Simulation summary

Zr6IrAs2 [P-62m]; r²SCAN; reflectance at a wavelength of 450 nm 53 %; reflectance at a wavelength of 550 nm 55 %; reflectance at a wavelength of 633 nm 57 %; reflectance at a wavelength of 650 nm 59 %
Mg3AgBi [P21/m]; r²SCAN; reflectance at a wavelength of 450 nm 64 %; reflectance at a wavelength of 550 nm 60 %; reflectance at a wavelength of 633 nm 61 %; reflectance at a wavelength of 650 nm 61 %